Formula; Space group; Method; G [GPa]; Modulus of elasticity [GPa]
Sm3Y2Pt2Pb; I-42m; r²SCAN; 23; 63